| compound | space group | functional | remark | formation enthalpy [eV per atom] |
|---|---|---|---|---|
| tetragonal TiCoAgAl | P4mm | WC | - | -0.3 |
| NaPdGa8 | C2/m | rVV10 | doubtful: it includes the strain energy of another functional's geometry | -0.1 |
| rhombohedral VNbSiN | R3m | PET-OMat-S (machine-learned potential) | - | -0.6 |
| GdCu8P4 | I4/m | PBE+U | - | -0.2 |